First-principles data

PBE run on Hf₂Nb₂C₂PN (I4/mmm, No. 139) (remark: doubtful: it includes the strain energy of another functional's geometry) finished: energy of mixing from HfNbCN and HfNbCP in the P4/mmm structure = 54.24 meV/atom